First-principles data

| Formula | System | Theory | d_min(F_ads-Sn_surf) [Å] |
|---|---|---|---|
| atomic F adsorbed on fluorinated rutile SnO2(110), with 4.7 terminal F and 4.7 bridging F per nm² | surface coverage 0.78 /nm² | r²SCAN+rVV10 | 2.04 |